* bare W(110), MoO2Cl2 adsorbed on a full inhibitor layer of acetic acid (bound by AcOH → C2H3O2* + ½ H2; 7.4 per nm²), less one molecule per cell,, 1.48 nm² cell: transition-state theory on r²SCAN+rVV10 (remark: not checked against measurements; the inhibitors move aside, over an unknown barrier; with estimated vibrations) Arrhenius Ea for molecular desorption at 400 °C 1.47 eV, log10 of the desorption prefactor of the molecularly adsorbed species in s⁻¹ at 400 °C 18.0, log10[k_des,mol (s⁻¹)] at 250 °C 3.8, log10[k_des,mol (s⁻¹)] at 400 °C 7.0, log10[k_des,mol (s⁻¹)] at 550 °C 9.0
* Pd in place of one Si atom 0.5 Å below the Si-terminated tetragonal MoSi2(112) surface: rev-vdW-DF2 (remark: this method missed its lab check on pure metals) E_sub (Pd replacing Si, solid Pd and Si as references) -0.11 eV, ΔE_seg (this site minus the equivalent site at 4.4 Å depth) -2.28 eV
* nickel monoaluminide (NiAl) (Pm-3m), F bound to the Ni vacancy, F coordinated by 2 Al, vacancy formation energy included, F from HF releasing H2, removed Ni referenced to elemental Ni: r²SCAN+rVV10 on rescaled r²SCAN geometries (remark: not checked against measurements) solution energy E_sol excluding zero-point energy 1.99 eV, E_sol incl. r2SCAN ZPE 1.91 eV
* a Ga dangling bond (backed by two As and one O) near the interface of Al2O3 on Ga-terminated GaAs(001), 0.5 Å into the GaAs from interface 2, the lower cation-terminated (001) face of GaAs against Al2O3, total charge 0, reaction: Ga-H → bare Ga + H in a nearby bond: r²SCAN (remark: one path at one site in one model; only H's modes are counted; not checked against measurements) zero-point energy contribution to the forward reaction barrier for hydrogen (¹H) -0.043 eV, ZPE(TS) − ZPE(initial state), D isotope -0.031 eV, ZPVE correction to the reverse reaction barrier with H -0.037 eV, ΔE_ZPE,rev (D) -0.026 eV, ZPE correction to the reaction energy (H) -0.006 eV, change in reaction energy due to zero-point energy, deuterated -0.004 eV
* α-cristobalite SiO2(101) with 4.9 single silanols per nm², N atom (in a molecule with no bond to the surface; bonded to 2 C and Si; accepting an H bond from O) of intact adsorbed SiMe2(NMe2)2, coverage 0.61 per nm²: r²SCAN on r²SCAN+rVV10 geometries Bader effective charge of nitrogen in the ground state -1.47 e, N Bader charge (core-hole state, incl. hole charge) -1.31 e, core-hole-induced increase in the adsorbate's Bader electron count (overestimates CT) 0.13
* non-crystalline In–Ga–Zn oxide with [In]:[Ga]:[Zn] = 1:1:2, O atom (neighbours Ga at 1.86 Å (which has 4 O), Zn at 1.91 Å (4 O), In at 2.13 Å (3 O); 3.41 Å from the defect) at an O vacancy (charge 0; the missing O was bonded to 1 In, 1 Ga and 2 Zn; nearest metals In at 1.5 Å, Zn at 2.2 Å, Zn at 2.3 Å, Ga at 2.7 Å and Zn at 3.5 Å): r²SCAN ΔSCF (remark: not checked against measurements; a learned potential made the glass) ΔBE(O 1s) relative to the O mean in the defect-free film -0.47 eV
* amorphous organosilicate dielectric (SiCOH) containing one -CH3 group per silicon atom (simulated as Si22C22O33H66), one triplet O2 molecule, min.-energy site, 1 cell, d(center–nearest atom) = 2.47 Å in pristine glass, min. contact d(O···H) = 2.75 Å: rev-vdW-DF2 on r²SCAN+rVV10 geometries (remark: not checked against measurements; the glass is a bond-switching model; the search can miss sites where the gas takes an electron or reacts) insertion energy (from the gas phase, negative when bound) -0.19 eV
* peroxide defect formed by hole self-trapping (charge state +2) in amorphous In-Ga-Zn-O (In:Ga:Zn = 2:3:1), within a few Å of an O site at EV, initially d(O–Ga) = 1.86 Å, d(O–Zn) = 1.88 Å and d(O–In) = 2.06 Å: HSE06 (remark: a learned potential made the glass; not checked against measurements, and a related check on crystals missed; one site in one model; includes a lasting rearrangement of the glass) (+2/0) CTL below the CBM 1.92 eV, (+2/0) CTL above the VBM 0.69 eV
* Si30C10O55H30 model of organosilicate glass (SiCOH) with a methyl-to-silicon ratio of 1:3, reaction Si-CH3 + HF → Si-F + CH4 of one molecule with one Si-CH3 bond, for one 1.84 Å Si–C bond selected for low transition-state energy, attacked Si coordinated by 3 O and 1 C, leaving C by 3 H and 1 Si, at 110°, 111° and 112° to the breaking bond: PBE0-D3(BJ) on r²SCAN+rVV10 geometries (remark: the glass is a bond-switching model) computed Γ-point band gap of the cell before the molecule is introduced 8.00 eV, computed Eg (supercell, Γ, pre-reaction complex) 8.05 eV, computed zone-center band gap of the transition-state supercell 8.02 eV, computed cell bandgap at the Γ point after the reaction 8.01 eV
* 4H-silicon carbide, Ba substituting for Si (Ba_Si), site 2a, first coordination shell 4 × C, average site–C distance 1.88 Å: HSE06 zero-phonon line for electron capture in charge state 0 1.69 eV, reorganisation energy λ for electron capture by a centre of charge 0 0.40 eV, mean phonon energy of the q → q − 1 electron-capture transition with q = 0 70 meV, lower-bound Huang-Rhys factor for capture of an electron by the defect with charge 0 5.7, configuration-coordinate crossing-point barrier for electron capture by the 0 charge state 1.03 eV, luminescence band maximum for radiative capture of an electron by the defect with charge 0 1.29 eV
* CrO2Cl2-adsorbed hydroxylated α-Al2O3 (0001) surface, 15.3 bridging OH groups/nm², non-dissociative adsorption, θ = 0.73 nm⁻²: rev-vdW-DF2//r²SCAN+rVV10 (remark: not checked against measurements; the gap nearly closes, so it's sensitive to the cell and method) Ead (negative values indicate attraction to the surface) -0.47 eV
* gallium arsenide (GaAs) (F-43m), interstitial-type Frank partial dislocation, Burgers vector 1/3⟨111⟩, line along ⟨110⟩, fault plane (111), core structure: 5/7 ring, with every atom fourfold, dipole array with cores 20 Å apart: r²SCAN (remark: the same calculation in HSE06 missed its lab check; the cell has little or no gap, so it may not be converged; bands overlap or are partly filled) highest occupied level relative to the bulk VBM, over both cores (bulk band gap 0.96 eV) 0.54 eV, lowest unoccupied state above the bulk valence band maximum, over both dislocation cores, for a bulk band gap of 0.96 eV 0.58 eV
* the reaction C2H5* → C2H4* + H* on Cu(111): harmonic transition-state theory on RPBE//rev-vdW-DF2 log10(kf/s⁻¹) at 200 °C 4.8, log10(kf/s⁻¹) at 300 °C 6.2, log10(kf/s⁻¹) at 400 °C 7.2, log10 of the backward rate constant in site⁻¹ s⁻¹ at 300 °C and unit coverages 7.0
* CuCl2 (bulk) (C2/m), etch reaction CuCl2(s) + DME(g) → CuCl2(DME)(g) (DME = 1,2-dimethoxyethane): RPBE//r²SCAN+rVV10 (remark: only r2SCAN+rVV10 has a lab check's verdict) energy change of the overall reaction per etched atom 0.30 eV
* gaseous CoCp(CO)(NH3): PBE0-D3(BJ) (remark: a ground state's spin is unsure) total dipole moment 4.83 D, ε_HOMO -4.84 eV, computed HOMO-LUMO energy gap 3.96 eV, ZPVE 338.5 kJ/mol, S°(298 K) 441 J/(mol K), harmonic frequency of the mode with the highest IR intensity 2075 cm⁻¹
* polar tetragonal (P4mm) PbTiO3(001) slab between the (001) faces of two short-circuited vanadium electrodes, 16 cation planes thick, ending in TiO2 below and PbO above, bcc V strained to fit the film, abrupt single-domain model, at the top electrode: PBEsol with a finer k-mesh on r²SCAN+rVV10 geometries (remark: the same calculation in r2SCAN+rVV10 missed its lab check; the electrode is strained by up to 7.9%; carriers spilled into the film in r2SCAN+rVV10, so barriers and fields reflect a pinned band edge, not the interface; sensitive to the k-mesh; includes any change in the interface's bonding) electron barrier change ΔΦn upon polarization switching (away from the electrode minus toward it) 0.02 eV